Simulation summary

| Compound | System | Theory | Remark | ΔE_des of the etch product [eV] |
|---|---|---|---|---|
| bare (0001) surface of hexagonal La2O3 | reaction LaCl3(NH3)* + 3 H* (on O) → La vacancy holding 3 H + LaCl3(NH3)(g) at a top La atom (originally bonded to 6 O), 1.20 nm² cell | ωB97M-V//r²SCAN+rVV10 | not checked against measurements; a state may be metastable; the last uptake includes an O atom's return to its site | 4.84 |
| δ-ZnCl2(100) | reaction Zn(tfac)2* → Zn vacancy + Zn(tfac)2(g) (tfac = trifluoroacetylacetonate) at a top Zn atom (originally bonded to 4 Cl), 1.82 nm² cell | ωB97M-V//r²SCAN+rVV10 | not checked against measurements; a state may be metastable | 1.93 |
| (10-14) MnCl2 surface | reaction Mn(C2H5)2* → Mn vacancy + Mn(C2H5)2(g) at a top Mn atom (originally bonded to 5 Cl), 1.58 nm² cell | ωB97M-V//r²SCAN+rVV10 | not checked against measurements; a state may be metastable | 2.34 |
| β-ZrF4(-111) surface | reaction Zr(C2H5)4* → Zr vacancy + Zr(C2H5)4(g) at a top Zr atom (originally bonded to 6 F), 1.80 nm² cell | r²SCAN+rVV10 | not checked against measurements | 1.55 |